| Formula | System | Functional | Remark | Zn 2p3/2 final-state shift vs. the substrate line [eV] |
|---|---|---|---|---|
| hydroxylated w-ZnO(0001) with a bridging OH coverage of 5.6 nm⁻² | surface Zn atom (bonded to 3 O, and to Cl of the adsorbate; 1.4 Å below the adsorbate-free surface's top heavy atom) beside intact adsorbed MoO2Cl2, adsorbed at an areal density of 0.92/nm² | r2SCAN ΔSCF on r2SCAN+rVV10 geometries | its lab check passed, but had no case like this; the slab has an unscreened polarization field; partly dissociated, with a bond stretched by over 18%; a bond of the surface opens | 0.00 |